Computed values

With r²SCAN on HSE06 geometries, we obtain for C on Si's site next to Si on C's site in 4H-SiC in P63mc (4H polytype, charge +1, spin 1/2, on the hexagonal site of C and the quasi-cubic site of Si, about Cs symmetry, nucleus: Si with 3 C at 1.85 to 1.87 Å and 1 Si at 2.26 Å, 2.26 Å from the atom with the most spin, mean of 2 alike) a spin density integrated over the atom's Voronoi cell of 0.086 electrons.

With DD-PBE0 on HSE06 geometries, we obtain for Sr substituting for Hf paired with Ta substituting for Hf in HfO$_{2}$ (hafnium dioxide) in Pca2$_{1}$ (charge 0, spin 1/2, about C1 symmetry, nucleus: Ta with 7 O at 1.85 to 2.27 Å, part of the defect, 3.71 Å from the atom with the most spin) (remark: this charge is never the stable one; the electron may be partly the host's own) a spin density integrated over the atom's Voronoi cell of 0.000 electrons.

Calculations on B on Si's site next to Te on Si's site in diamond cubic Si in Fd-3m (charge 0, spin 1/2, about Cs symmetry, nucleus: Si with 4 Si at 2.36 Å, 4.5 Å from the atom with the most spin) with PBEsol on HSE06 geometries (remark: the cell is far too small for this state; sensitive to the k-mesh) yield a spin density integrated over the atom's Voronoi cell of 0.003 electrons.

Calculations on interstitial Mn in zinc-blende Si$_{0.5}$Ge$_{0.5}$ in F-43m (an ordered alloy, charge 0, spin 3/2, about C3v symmetry, nucleus: Ge with 4 Si at 2.38 to 2.40 Å, 4.9 Å from the atom with the most spin) with HSE06 (remark: the ground state is unsure) yield a spin density integrated over the atom's Voronoi cell of 0.011 electrons, a s-orbital spin population in the atom's PAW sphere of 0.003 electrons, a net p-electron spin within the atom's projector augmented-wave sphere of 0.011 electrons and a d-orbital spin population in the atom's PAW sphere of -0.001 electrons.

Calculations on N substituting for O paired with Ta substituting for Hf in ordered Hf$_{0.5}$Zr$_{0.5}$O$_{2}$ in Pc (polar orthorhombic phase, Hf and Zr in alternate (001) planes, charge -1, spin 1/2, on the O site with 2 Hf and 2 Zr at a mean 2.19 Å, about C1 symmetry, nucleus: Zr with 6 O at 2.07 to 2.28 Å and 1 N at 2.09 Å, 3.42 Å from the atom with the most spin) with DD-PBE0 on HSE06 geometries yield a spin density integrated over the atom's Voronoi cell of 0.012 electrons.

With r²SCAN on HSE06 geometries, we obtain for a Nb substitutional in C (carbon) in Fd-3m (charge 0, spin 1/2, about D2d symmetry, nucleus: Nb with 12 C at 1.89 to 2.59 Å, part of the defect and with the most spin) a spin density integrated over the atom's Voronoi cell of 0.652 electrons.

With DD-PBE0 on HSE06 geometries, we obtain for F substituting for O paired with Si substituting for Zr in monoclinic zirconium oxide (charge 0, spin 1/2, on the O site with 4 Zr at a mean 2.21 Å, about C1 symmetry, nucleus: Si with 3 O at 1.66 to 1.68 Å, part of the defect and with the most spin) (remark: this charge is never the stable one) a spin density integrated over the atom's Voronoi cell of 0.606 electrons.

Calculations on interstitial Ti in zinc-blende GaAs in F-43m (charge +1, spin 3/2, about Td symmetry, nucleus: Ga with 4 As at 2.45 to 2.46 Å, 4.71 Å from the atom with the most spin, mean of 12 alike) with r²SCAN on HSE06 geometries yield a spin density integrated over the atom's Voronoi cell of 0.008 electrons.

With PBEsol on HSE06 geometries, we obtain for Te substituting for P paired with a missing Ga atom in GaP (gallium(III) phosphide) (charge +1, spin 3/2, about C3v symmetry, nucleus: P with 4 Ga at 2.35 to 2.38 Å, 6.68 Å from the atom with the most spin, mean of 3 alike) (remark: the ground state is unsure; not a gapped ground state in this method) a spin density integrated over the atom's Voronoi cell of 0.018 electrons.

With HSE06, we obtain for In on Ge's site next to S on Ge's site in diamond-cubic Ge in Fd-3m (at the measured lattice, charge 0, spin 1/2, about C3v symmetry, nucleus: Ge with 4 Ge at 2.45 to 2.46 Å, 2.45 Å from the atom with the most spin, mean of 6 alike) (remark: the cell is far too small for this state; sensitive to the k-mesh) a spin density integrated over the atom's Voronoi cell of 0.016 electrons, a s-orbital spin population in the atom's PAW sphere of 0.002 electrons, a net p-electron spin within the atom's projector augmented-wave sphere of 0.002 electrons and a d-orbital spin population in the atom's PAW sphere of 0.002 electrons.

Calculations on C on Si's site next to interstitial K in alpha-quartz SiO2 in P3221 (charge 0, spin 1/2, about C1 symmetry, nucleus: C with 3 O at 1.31 to 1.38 Å and 1 K at 3.04 Å, part of the defect and with the most spin) with r²SCAN on HSE06 geometries yield a spin density integrated over the atom's Voronoi cell of 0.671 electrons.

Calculations on S substituting for O in tetragonal rutile stannic oxide (charge +1, spin 1/2, about C2v symmetry, nucleus: Sn with 6 O at 2.03 to 2.07 Å, 4.84 Å from the atom with the most spin) with HSE06 (remark: this charge is never the stable one) yield a spin density integrated over the atom's Voronoi cell of 0.000 electrons.